* TaZrTeS3 (space group Pm, #6): PBE+D3(BJ) formation energy per atom -1.2 eV atom⁻¹
* BaAgAs (11-20) (space group P6_3/mmc, #194), 6.8 Å slab: HSE06+D3(BJ) E_vac − E_CBM 3.4 eV
* Sn3SiGe4 (space group Cm, #8), indium replacing tin (site 1 of 3), sublattice concentration 1/12: DFT (PBE) energy of substitution 0.3 eV
* Al4P3As (space group Amm2, #38), cadmium replacing aluminum (next to 4 P), doped at 1 in 16, biaxially strained by -1.2% in the (001) plane: DFT (PBEsol) (remark: doubtful: it includes the strain energy of another functional's geometry) energy of substitution 1.8 eV